Calculated properties

| Compound | Space group | Case | Method | Remark | Result | lab value |
|---|---|---|---|---|---|---|
| intermetallic CoPd | Cmmm | +1% uniaxial strain along [001] | DFT (PBEsol) | - | lattice parameter a 5.228 Å; lattice parameter b 10.47 Å; lattice parameter c 3.710 Å; ρ 10.82 g/cm3; mean NN distance 2.522 Å; distance from cobalt to the closest atom in its first coordination shell 2.492 Å | - |
| Ta5NbC6 | P-6 | on the lattice of Ta5NbN6 | BLYP | - | electronic DOS in a window of about ±0.4 eV centered on the Fermi energy 0.501 states/eV per atom | - |
| Ge3Si3N8 | Pm | - | PET-OMat-S (machine-learned potential) | - | enthalpy of formation -0.60 eV/atom | - |
| ordered ZnIn0.5Al1.5O4 | R-3m | - | MACE-MPA-0 (machine-learned potential) | - | c44 71.91 GPa; Poisson's ratio (Voigt–Reuss–Hill average) 0.291; longitudinal acoustic velocity (polycrystalline average) 7.469 km/s; transverse wave speed c_T in a polycrystalline solid 4.052 km/s; θ_D from the mean sound velocity 611.7 K | - |
| NaZnHBr2 | Pmmm | at 5 GPa | DFT (LDA) | - | cell volume per atom 16.8 Å³/atom | - |
| rutile (titanium dioxide) | - | - | PET-OMat-S (machine-learned potential) | without LO-TO splitting | highest-frequency Γ mode without LO–TO splitting 769 cm-1 | highest zone-centre phonon 24.78 THz (rutile, B2g mode, Raman scattering) |
| Ta2O5 (tantalum pentoxide) | P21/m | - | PBE0+D3(BJ)-ATM | - | theoretical bandgap 5.20 eV | Ta2O5 (phase not stated): band gap 3.85 eV (crystalline) |
| TiMoSe2Te2 | Pm | - | PBE+D3(BJ) | - | lattice parameter a 5.985 Å; lattice parameter b 3.455 Å; lattice parameter c 13.16 Å; ρ 6.872 g/cm3; mean NN distance 2.598 Å; β (conventional cell) 98.53 degrees | - |
| intermetallic Hf4Ir7Co | C2/m | - | DFT (PBEsol) | - | average of the 16 shortest interatomic distances from the Hf site 3.044 Å | - |
| ReO3-type molybdenum trioxide | Pm-3m | on the lattice of OsO3 | DFT (r2SCAN) | - | Poisson's ratio (Voigt–Reuss–Hill average) 0.300; longitudinal acoustic velocity (polycrystalline average) 10.00 km/s; transverse wave speed c_T in a polycrystalline solid 5.341 km/s; θ_D from the mean sound velocity 756.1 K | unstrained MoO3 (Pnma): Debye temperature 340 K (calorimetric, specific heat) |
| LiTaO3 (lithium tantalate) | C2/c | -3% biaxial strain in the (100) plane | DFT (PBE) | - | longest center-to-vertex distance in the Li coordination polyhedron 2.142 Å; lattice strain Δd/d_0 of the (100) planes 2.079 % | - |
| ordered Mg0.5Cd0.5Cr2Se4 | F-43m | spins ferromagnetic | DFT (PBEsol) | - | cell volume per atom 21.5 Å³/atom | - |
| SnPO3 | C2/m | - | optB88-vdW | doubtful | hole conductivity effective mass (directional harmonic mean) 1.240 m₀ | - |
| PtPdGeSi | Pmc21 | - | DFT (PBEsol) | - | electronic DOS in a window of about ±0.2 eV centered on the Fermi energy 0.282 states/eV per atom | - |
| MnSn2 | I4/mcm | - | DFT (PBE) | doubtful | magnetic moment per atom 0.75 Bohr magnetons per atom | - |
| Zn3S2Se | P3m1 | - | DFT (r2SCAN) | doubtful: it includes the strain energy of another functional's geometry | enthalpy of formation -0.95 eV/atom | - |
| tetragonal lead titanate | P4mm | -3.6% biaxial strain in the (110) plane | vdW-DF-cx | - | average electron effective mass 0.75 m₀ | - |
| cadmium tin sulfide (CdSn5S6) | Cmm2 | - | rev-vdW-DF2 | - | enthalpy of formation -0.43 eV/atom | - |
| In2Ga2NSb3 | R3m | - | PET-OMAD-S (machine-learned potential) | - | enthalpy of formation 0.22 eV/atom | - |
| ordered Sn0.5Ge0.5OS | Cmmm | at 12 GPa | DFT (PBE) | - | longest center-to-vertex distance in the Ge coordination polyhedron 1.938 Å; change in cell volume -9.167 % | - |
| ordered SrHf0.5Ti0.5O3 | Amm2 | -3% uniaxial strain along [010] | DFT (PBE) | doubtful | hole conductivity effective mass (directional harmonic mean) 1.520 m₀ | - |
| GeS (germanium monosulfide) | - | two-dimensional crystal, -1.5% uniaxial strain along a shortest lattice vector | HSE06@PBE | - | theoretical bandgap 2.47 eV | - |
| ordered MoS0.5Se1.5 | - | two-dimensional crystal, +3% uniaxial strain along a shortest lattice vector, other dimensions held | vdW-DF-cx | doubtful | IP 5.48 eV | - |
| vanadium tin selenide (VSnSe4) | - | two-dimensional crystal | DFT (PBE) | - | electronic DOS in a window of about ±0.2 eV centered on the Fermi energy 0.470 states/eV per atom | - |
| YAlO3 | Pm-3m | on the lattice of LaAlO3 | hybrid DFT (HSE06) | - | theoretical E_g (direct) 4.907 eV | - |
| Na6NI3 | Fm-3m | - | DFT (PBEsol) | - | average electron effective mass 0.20 m₀ | - |
| sodium manganese rhodium fluoride (Na2MnRhF7) | Imma | - | DFT (r2SCAN) | - | highest spin moment of any atom 4.560 Bohr magnetons | - |
| sodium cobalt fluoride (NaCo2F7) | C2/c | - | DFT (r2SCAN) | - | highest spin moment of any atom 3.190 Bohr magnetons | - |
| WO2 (tungsten dioxide) | - | two-dimensional crystal | PET-MAD-S 1.6 (machine-learned potential) | - | softest optical mode frequency at q = 0 (negative if unstable) 459.7 cm-1 | - |
| Ti5TaAl2C4 | P3m1 | +1.2% biaxial strain in the (0001) plane | revTPSS | - | electronic DOS in a window of about ±0.4 eV centered on the Fermi energy 0.321 states/eV per atom | - |
| AuGaS2 | P3m1 | - | DFT (r2SCAN) | doubtful | electronic DOS in a window of about ±0.2 eV centered on the Fermi energy 0.066 states/eV per atom | - |
| SnSiO4 | I41md | -1.2% biaxial strain in the (001) plane | DFT (r2SCAN) | - | lattice strain Δd/d_0 of the (001) planes 0.673 % | - |